DFT results

Q: What does r2SCAN give for a Ga atom (neighbours O at 1.86, 1.92, 1.93 and 2.20 Å; H at 1.59 Å; nearest metal Zn at 2.94 Å; 1.59 Å from the defect) at interstitial H (charge -1; as H on metal; nearest metals Ga at 1.6 Å, Zn at 2.3 Å, Zn at 2.5 Å, In at 3.1 Å and Ga at 3.1 Å) in amorphous InGaZnO4 (cooled at 270 K/ps) (remark: not checked against measurements; a learned potential made the glass; usually not the lowest form at this charge; without the cell's charged background, about 0.2 eV higher per unit of positive charge; with the core hole its sign may differ)?
A: The Ga 1s XPS binding energy shift (initial-state approximation) referenced to the mean of all Ga sites in the defect-free film is -0.15 eV and the defect-induced initial-state shift in the Ga 1s binding energy of the same atom is -0.42 eV.